crystal & space group & case & functional & remark & result \\
\hline
α-cristobalite SiO2(101) with 4.9 single silanols per nm² & - & surface O atom (bonded to Si, and to B of the adsorbate; 0.3 Å below the adsorbate-free surface's top heavy atom) beside the adsorbed product of the step B-O-H* + Hf(NMe2)4 → B-O-Hf(NMe2)3* + HNMe2 (earlier: BCl3 binds at O-H and loses Cl as HCl, then H2O replaces the grafted group's Cl with OH, releasing HCl (twice)), coverage 0.61 per nm² & r2SCAN+rVV10 & the product may have lower forms & length of the O–Si bond 1.62 Å; O–B(ads) bond length 1.37 Å \\
interstitial H near the SiO2/Si(110) interface & - & 7.5 Å into the Si from interface 2, bonded to 2 Si at charge +1, bonded to 1 Si at charge -1, Fermi level at the VBM of Si, against H2 molecules & DFT (r2SCAN) & one site in one model; not checked against measurements & E^f (q = +1) 1.07 eV; E^f (q = 0) 1.72 eV; E^f (q = -1) 2.19 eV \\
PtCaSi & Pnma & r2SCAN structure, axes b < a < c & DFT (r2SCAN) & - & Sharvin conductance per unit area through the (001) plane 0.423 ×10¹⁵ S/m²; Sharvin conductance per unit area through the (100) plane 0.375 ×10¹⁵ S/m²; Sharvin conductance per unit area through the (010) plane 0.552 ×10¹⁵ S/m²; Sharvin conductance per unit area through the (110) plane 0.510 ×10¹⁵ S/m²; Sharvin conductance per unit area through the (101) plane 0.430 ×10¹⁵ S/m²; Sharvin conductance per unit area through the (011) plane 0.540 ×10¹⁵ S/m² \\
tetragonal SnO2 (P42/mnm) with 2.08% of the O atoms replaced by Br (1.1×10²¹ cm⁻³) & - & periodic array of neutral dopants, at the undoped r2SCAN lattice, site symmetry m, no spin-orbit coupling & LAK on r2SCAN geometries & not checked against measurements & calculated host bandgap before doping 2.197 eV \\
wurtzite AlN & P63mc & interstitial Ar & hybrid DFT (HSE06) & - & nearest-neighbour Ar–Al distance, charge state +2 2.25 Å; nearest-neighbour Ar–N distance, charge state +1 2.03 Å; nearest-neighbour Ar–Al distance, charge state 0 2.07 Å \\
bare Ru(0001) & - & Ru atom (in C10H9Ru; bonded to 10 C) of the adsorbed product of the step RuCp2 → C10H9Ru* + H* (RuCp2 dissociates at a C-H bond of a ring), coverage 0.99 per nm² & PBEsol ΔSCF on r2SCAN+rVV10 geometries & its lab check passed, but had no case like this; the product may have lower forms; less sure for a transition metal in a compound & E_B(Ru 3d5/2) (E_F = 0, calibrated to one experimental line) 280.10 eV; Ru 3d5/2 relative binding energy (substrate line set to zero) 0.11 eV \\
B-Ta2O5 & C2/c & Sb on Ta's site & DFT (r2SCAN) & - & Bader charge of the Sb atom in charge state 0 3.16 e; Bader charge of the Sb atom in charge state -2 2.17 e \\
Mo2C (dimolybdenum carbide) & Pbcn & solute Ru atoms, rich limits set by the pure elements or spontaneous vacancies, ignoring other compounds & DFT (r2SCAN) & not checked against measurements; a lower, disordered structure isn't counted; this route is in doubt & equilibrium interstitial diffusion activation energy Q in the Mo-rich limit, measured from its lowest-energy site 5.20 eV; equilibrium interstitial diffusion activation energy Q in the C-rich limit, measured from its lowest-energy site 5.46 eV \\